Calculated properties

DFT (r2SCAN) gives the (1 0 2) Ac2BiO2 surface (I4/mmm) a work function of 2.96 eV.
DFT (r2SCAN) predicts that the (11-20) PdCu6 surface (R-3m) has a work function of 4.73 eV.